Calculated properties

formula	space group	case	functional	remark	defect formation energy [eV]
Cu5Pd4	Immm	neutral Cu(Pd) center, supercell size: 27 atoms, chemical potential limit: Cu-rich	SevenNet-0 (machine-learned potential)	-	-0.05
Cs2Cu3HfF12	R-3m	neutral Cu interstitial, 36-atom cell, from the pure elements	DFT-PBEsol	not the ground state	0.72
AsCa2H	Cmcm	neutral H(i) center, 32-site supercell, all Δμ = 0 relative to the elemental phases	r²SCAN+D3(BJ)	-	1.31
CaY2ZrP4	P2/m	neutral Zr-on-Ca antisite, 32-atom cell, from the pure elements	DFT-HSE06	doubtful: it includes the strain energy of another functional's geometry	-1.21
Cl2F2La2Se	R-3m	neutral Se(i) center, 28-site supercell, all Δμ = 0 relative to the elemental phases	PET-OMat-S+D3(BJ) (machine-learned potential)	-	1.91
Tl2BiAsTe4	P2/m	neutral Tl vacancy (site 1 of 2), 32-atom cell, from the pure elements	optPBE-vdW	doubtful: it includes the strain energy of another functional's geometry	1.04
Al2C4Mo3Nb3	P3m1	neutral Vac(C) center (site 4 of 4), 48-site supercell, all Δμ = 0 relative to the elemental phases	DFT-r2SCAN	-	0.01
AgAl6Ca	P4/mmm	neutral Vac(Al) center (4-fold site), 32-site supercell, all Δμ = 0 relative to the elemental phases	r²SCAN-L	doubtful: it includes the strain energy of another functional's geometry	0.96
Cu4Ga3La2Sn	P-4m2	neutral Cu(Ga) center (5-fold site), 30-site supercell, all Δμ = 0 relative to the elemental phases	PET-OMat-S (machine-learned potential)	-	1.11
HfAgZn	P-62m	neutral Ag vacancy (next to 2 Ag, 6 Hf and 3 Zn), 27-atom cell, from the pure elements	r²SCAN+SOC	doubtful: it includes the strain energy of another functional's geometry	1.42
CdLaPd	P31m	neutral Pd(i) center, 27-site supercell, all Δμ = 0 relative to the elemental phases	r²SCAN+SOC	doubtful: it includes the strain energy of another functional's geometry	0.63
Tl4ZrTe4	C2/m	neutral Te vacancy (next to 4 Tl and 2 Zr), 27-atom cell, from the pure elements	DFT-PBEsol	-	1.80
Hf4Sc3Zr4	P-1	neutral Vac(Sc) center (next to 5 Hf, 2 Sc and 5 Zr), 44-site supercell, all Δμ = 0 relative to the elemental phases	PET-MAD-S 1.6 (machine-learned potential)	-	1.87
body-centered tetragonal NbO2	I4_1/a	neutral Vac(Nb) center (site 2 of 2), supercell size: 48 atoms, chemical potential limit: O-rich	DFT-PBEsol	doubtful: the cell isn't fully relaxed	-5.14
CaLa3Pt2	Pmc21	neutral Ca-on-Pt antisite (next to 2 Ca and 5 La), 24-atom cell, from the pure elements	DFT-r2SCAN	-	4.56
Ga2In2O8Sn	C2/m	neutral Vac(O) center (next to 1 In and 2 Sn), 39-site supercell, all Δμ = 0 relative to the elemental phases	r²SCAN+D3(BJ)	-	3.99
BrCsGeI2	P1	neutral Vac(Cs) center, 30-site supercell, all Δμ = 0 relative to the elemental phases	DFT-r2SCAN	doubtful: it includes the strain energy of another functional's geometry	3.70
L21 AlMn2Ti	-	neutral Vac(Ti) center, 32-site supercell, all Δμ = 0 relative to the elemental phases	r²SCAN+rVV10	doubtful	2.40
Sc4Sb3Se	Pmm2	neutral Sc-on-Sb antisite (site 1 of 3), 32-atom cell, from the pure elements	DFT-PBEsol	-	3.73
MnSe3V	Pm	neutral Va(Se) center (next to 3 Mn and 1 V), 30-site supercell, all Δμ = 0 relative to the elemental phases	r²SCAN+rVV10	doubtful: the cells may be in different spin or electronic states, so their differences needn't come from the stated change	1.42
Cd2HgSTe2	I-4m2	neutral Cd(Te) center, 30-site supercell, all Δμ = 0 relative to the elemental phases	PBEsol+D3	doubtful: it includes the strain energy of another functional's geometry	2.28
Al2CLaMn2	P4/mmm	neutral Vac(Mn) center, 24-site supercell, all Δμ = 0 relative to the elemental phases	mBEEF	doubtful: it includes the strain energy of another functional's geometry	1.44
Ca6HfS8	Fm-3m	neutral Ca vacancy, 30-atom cell, from the pure elements	DFT (LDA)	doubtful: it includes the strain energy of another functional's geometry	7.56
Cd3Hg2S4Te	Imm2	neutral Li(i) center, 30-site supercell, all Δμ = 0 relative to the elemental phases	MS1	doubtful: it includes the strain energy of another functional's geometry	-0.51
MgScPd6	P4/mmm	neutral Sc-on-Mg antisite, 32-atom cell, from the pure elements	vdW-DF3-opt1	doubtful: it includes the strain energy of another functional's geometry	-1.69
ordered Ge2.5Si1.5C3	P1	neutral Si(C) center (site 4 of 6), 28-site supercell, all Δμ = 0 relative to the elemental phases	r²SCAN+D3(BJ)-ATM	-	1.69
Ag2GaSnSr	Imm2	neutral Ga(i) center, 25-site supercell, all Δμ = 0 relative to the elemental phases	rev-vdW-DF2	doubtful: it includes the strain energy of another functional's geometry	1.29
Mo2Ta2W3	C2/m	neutral Mo(W) center (8-fold site), 28-site supercell, all Δμ = 0 relative to the elemental phases	OFR2	doubtful: it includes the strain energy of another functional's geometry	-0.04
AgAuRhY	Pmmm	neutral Ag(Rh) center, 32-site supercell, all Δμ = 0 relative to the elemental phases	DFT-HSE06	doubtful: it includes the strain energy of another functional's geometry	2.10
Al4AsGa4Sb7	P1	neutral Ga(Al) center (site 4 of 4), 32-site supercell, all Δμ = 0 relative to the elemental phases	PET-OMat-S+D3(BJ) (machine-learned potential)	-	0.01
AgCu5	P4/mmm	neutral Cu(Ag) center, supercell size: 54 atoms, chemical potential limit: Ag-rich	DFT-r2SCAN	-	-0.25
BaCaSb2Zn	Cmc2_1	neutral Vac(Sb) center (8-fold site), 30-site supercell, all Δμ = 0 relative to the elemental phases	DFT-PBEsol	-	2.73